Calculated properties

Formula, Symmetry, Theory, Mean distance from the As site to its 3 nearest neighbours [Å]
B2NAs, C2/m, rev-vdW-DF2, 2.143
B₃N₂As, "C2/m, monoclinic", rev-vdW-DF2, 2.199